Computed values

formula & space group & case & theory & result & observed \\
\hline
CdZrSi2O7 & C2 & -4.5% uniaxial strain along [100], other dimensions held & G0W0+BSE & E$_{b}$ (lowest direct exciton) 0.639 eV; lowest bright exciton energy 6.104 eV; refractive index n at 589 nm with electron-hole interaction 1.836 & - \\
tetragonal Ag$_{3}$Zn$_{2}$F$_{7}$ & I4/mmm & - & HSE06+BSE & E$_{b}$ (lowest direct exciton) 0.946 eV; refractive index n at 589 nm with electron-hole interaction 1.692 & - \\
orthorhombic PbB$_{2}$O$_{4}$ & Cccm & - & HSE06+BSE & E$_{b}$ (lowest direct exciton) 0.591 eV; reflectance R at λ = 589 nm 13.66 %; refractive index n (λ = 589 nm) 2.172 & - \\
CO$_{2}$-III & Cmce & - & HSE06+BSE & E$_{b}$ (lowest direct exciton) 4.877 eV; refractive index n at 589 nm with electron-hole interaction 1.493 & CO2 (solid, Pa-3): refractive index 1.41 (at 589 nm) \\
C6H16ClN & P31c & - & HSE06+BSE & E$_{b}$ (lowest direct exciton) 1.545 eV; lowest bright exciton energy 5.796 eV; refractive index n at 589 nm with electron-hole interaction 1.681 & - \\
tetragonal KAgC$_{2}$ & P4$_{2}$/mmc & - & HSE06+BSE & E$_{b}$ (lowest direct exciton) 1.096 eV; lowest bright exciton energy 2.987 eV; reflectance R at λ = 589 nm 13.41 %; refractive index n (λ = 589 nm) 2.156 & - \\
Ne & Im-3m & +1% biaxial strain in the (001) plane & HSE06+BSE & E$_{b}$ (lowest direct exciton) 3.937 eV; lowest bright exciton energy 10.75 eV; refractive index n at 589 nm with electron-hole interaction 1.164 & unstrained Ne (solid, Fm-3m): exciton binding energy 4.1 eV (Frenkel exciton, gap minus lowest exciton energy) \\
Y₂SiCrO₈ & I4̄ & 6 GPa & HSE06+BSE & E$_{b}$ (lowest direct exciton) 0.627 eV & - \\
monoclinic Mg$_{2}$As$_{2}$O$_{7}$ & C2/m & same cell size and shape as Mg$_{2}$Ta$_{2}$O$_{7}$ & HSE06+BSE & E$_{b}$ (lowest direct exciton) 1.015 eV; lowest bright exciton energy 3.289 eV; energy at which optical absorption first reaches 10 per micrometre 3.203 eV; reflectance R at λ = 589 nm 9.135 %; refractive index n (λ = 589 nm) 1.866 & - \\
thortveitite-type Sc$_{2}$Ge$_{2}$O$_{7}$ & C2/m & pressurized to 3 GPa & HSE06+BSE & E$_{b}$ (lowest direct exciton) 0.971 eV; lowest bright exciton energy 5.596 eV; energy at which optical absorption first reaches 10 per micrometre 5.654 eV; reflectance R at λ = 589 nm 11.09 %; refractive index n (λ = 589 nm) 1.999 & Sc2Ge2O7 (C2/m) at ambient pressure: refractive index 1.847 \\
CS2 & P42/mnm & at 1.5 GPa & HSE06+BSE & E$_{b}$ (lowest direct exciton) 1.504 eV; lowest bright exciton energy 2.050 eV & - \\
tetragonal CaPbMo$_{2}$O$_{8}$ & I$\bar{4}$ & - & HSE06+BSE & E$_{b}$ (lowest direct exciton) 0.827 eV; lowest bright exciton energy 3.322 eV; energy at which optical absorption first reaches 10 per micrometre 3.273 eV; reflectance R at λ = 589 nm 16.58 %; refractive index n (λ = 589 nm) 2.374 & - \\